1. Hf3S4Se2 [#156]: LDA hole mass (harmonic mean over directions) 0.274 m_e
2. ordered BiSeI0.5Cl0.5 [#8]: r2SCAN+D3(BJ)-ATM hole mass (harmonic mean over directions) 0.951 m_e, energy of mixing from BiSeI and BiSeCl in the P63mc structure 6.033 meV/atom
3. Mg2NBr [R-3m]: r2SCAN (remark: doubtful) hole mass (harmonic mean over directions) 0.631 m_e
4. GaBP2 [#115]: rSCAN hole mass (harmonic mean over directions) 0.244 m_e